Simulation summary

1. ZrRuFePb intermetallic in F-43m: vdW-DF-C09 bulk modulus K 190 GPa
2. lithium tantalum telluride (LiTaTe<sub>2</sub>) in P6<sub>3</sub>/mmc: PET-MAD-S 1.6 (machine-learned potential) bulk modulus K 53 GPa
3. ScPt<sub>6</sub>Ga intermetallic in P4/mmm: HSE06 bulk modulus K 228 GPa
4. NiAg<sub>6</sub> intermetallic in I4/mmm: MACE-MPA-0 (machine-learned potential) bulk modulus K 89 GPa
5. CoNi2Pd2Cu3 in P4mm: PET-OMat-S (machine-learned potential) bulk modulus K 163 GPa
6. Zr3Ta5N6 in C2/m, on the lattice of Ta5Nb3N6: PBEsol bulk modulus K 353 GPa
7. LiNbRhAl in F-43m: optB88-vdW bulk modulus K 152 GPa
8. InGa<sub>3</sub>As<sub>3</sub>Sb in P3m1: PBEsol bulk modulus K 59 GPa